Crystal; Symmetry; Theory; Total magnetic moment per atom [μB per atom]
Li4O(O2); C2/m; r2SCAN; 0.00
LiMnO2; Pmmn; r²SCANh; 0.00